DFT results

Compound; Space group; Case; Theory; Remark; Result
hexagonal ordered Ta0.25Nb0.75N(11-20); P-6m2; 7.4 Å thick film; DFT-PBEsol; -; N(E) within ~0.2 eV of E_F 0.492 states/eV per atom
polar orthorhombic zirconia(100); -; 7.9 Å thick film; HSE06@PBE; -; ionisation energy 8.54 eV
trigonal Ta2W2Se7Te; P3m1; I_Se center (site 5 of 7), 1 in every 21 substituted; PBE+D3(BJ); -; substitutional energy 0.97 eV
tetragonal NbSb2O3; P4/mmm; -; DFT-PBE; doubtful: it includes the strain energy of another functional's geometry; mixing energy relative to NbO and SbO in the Pm-3m structure 178.7 meV atom⁻¹
rhombohedral Co3GeSnS2; R-3m; Sb_Ge center, 1 in every 4 substituted; DFT-PBEsol; -; "lattice parameter a 5.165 angstrom; cell length c 12.94 angstrom; mean dopant–neighbour distance over the 8 closest atoms 2.670 angstrom; volume change per atom 1.722 %"
monoclinic ordered Sn0.25Si0.75O2; C2; neutral Vac_O center (site 2 of 4), 24-atom supercell; DFT-PBEsol; -; "mean radial displacement of the defect's first coordination shell (positive outward) -0.323 angstrom; maximum atomic displacement in the host lattice 0.742 angstrom"
orthorhombic MnCoPdNi intermetallic; Pmm2; (110) surface, 8.5 Å thick film; BLYP; doubtful: it includes the strain energy of another functional's geometry; E_surf 1.26 J/m²
ZnInAlS4; R3m; (11-20) surface, 5.9 Å film; DFT-PBE; -; E_surf 0.35 J/m²
monoclinic ordered AlP0.75As0.25(010); Cm; 5.9 Å thick film; DFT-PBE; -; theoretical minimum direct energy gap 0.312 eV
tetragonal calcium diazenide (CaN2); I4/mmm; (100) surface, 5.4 Å thick film; DFT-PBE; -; E_surf 0.53 J/m²
tetragonal PtZnAl4 intermetallic; I422; (100) surface, 9.2 Å thick film; DFT-PBE; doubtful; N(E) within ~0.2 eV of E_F 0.405 states/eV per atom
GdPt3; Pm-3m; (111) surface, 4.7 Å film; MACE-MPA-0 (machine-learned potential); -; E_surf 1.36 J/m²
rhombohedral titanium niobium carbide TiNbC2; R-3m; -; DFT-r2SCAN; -; "lattice parameter a 3.122 angstrom; cell length c 15.25 angstrom"
triclinic Al2B12CN13; P1; two dopants in close proximity; r²SCAN+rVV10; doubtful: it includes the strain energy of another functional's geometry; pair interaction energy (negative = attractive) -1.018 eV
rock-salt aluminum arsenide(001); -; 5.2 Å thick film; r²SCAN+D4; -; N(E) within ~0.2 eV of E_F 0.412 states/eV per atom
hexagonal WRh3 intermetallic; P63/mmc; (0001) surface, 8.8 Å thick film; DFT-PBE; -; N(E) within ~0.2 eV of E_F 1.161 states/eV per atom